DFT results

compound & system & theory & remark & defect level (+1/-1) measured from the valence band edge of monoclinic HfO2 [eV] \\
\hline
hydrogen interstitial near the interface between monoclinic HfO2(001) and amorphous SiO2 & within monoclinic HfO2 at a distance of 2.3 Å from interface 2, attached to 1 O and 2 Hf in charge states +1 and -1, respectively & r2SCAN & one site in one model; its depth differs with its charge; the same calculation in HSE06 missed its lab check & 3.49 \\